Simulation summary

At the GGA-PBEsol level, intermetallic SrNi6 in No. 162 shows a heat of formation of 0.1 eV/atom.
At the GGA-PBE level, intermetallic Pt2MnGa in No. 139 shows a heat of formation of -0.5 eV/atom.
According to r²SCAN, the cesium sodium iridium oxide Cs4Na4Ir2O9 in No. 12 has a density of 5.61 g/cm^3 and an energy of cohesion of 3.75 eV/atom.
At the r2SCAN+rVV10 level, TiPO3F3 in P21/c shows a bulk modulus B of 23 GPa.
At the r²SCAN level, the cesium sodium iron oxide Cs2NaFe3O6 in No. 4 shows a magnetic moment of 0.0 μB/atom.
At the r²SCAN level, SrCo2AsN in No. 63 shows a volume per atom of 15 Å³/atom.
At the r2SCAN linear response, mean field level, the barium titanium technetium oxide Ba3TiTc2O9 in No. 194 shows a mean-field Néel temperature T_N from linear-response theory of 647 K.
According to r2SCAN+rVV10, CsScSi2O5(OH)2 in No. 4 has a heat of formation of -2.7 eV/atom.
At the r²SCAN level, intermetallic KLiPt in No. 129 shows a density of 5.72 g/cm^3 and an energy of cohesion of 2.91 eV/atom.
At the r²SCAN level, the radium silver fluoride RaAgF6 in No. 2 shows a heat of formation of -2.2 eV/atom.
According to GGA-PBE, U2ZrP3 in I4/mmm has a magnetic moment of 0.0 μB/atom.
According to r2SCAN+U, the calcium lanthanum vanadium oxide CaLa2VO6 in No. 14 has a site magnetic moment (max.) of 0.79 Bohr magnetons, a spontaneous magnetization of 0.09 T and a FM stabilisation energy against the most favourable competing order of 1 meV per magnetic atom.
At the r²SCAN level, the copper cobalt vanadium oxide Cu3Co2V2O10 in No. 164 shows a magnetic moment of 0.0 μB/atom.
At the r²SCAN level, MnCoB in Fmmm shows a heat of formation of -0.2 eV/atom.
According to r2SCAN linear response, the copper chromium sulfide CuCr5S8 in No. 119 has a magnon bandwidth from linear-response theory of 189 meV, a Curie-Weiss temperature from linear response of 574 K and a T_C^MFA (linear response) of 644 K.
At the r2SCAN+U+rVV10 level, MoI3 in R-3 shows a site magnetic moment (max.) of 2.56 Bohr magnetons, a spontaneous magnetization of 0.24 T and a FM stabilisation energy against the most favourable competing order of 1.9 meV per magnetic atom.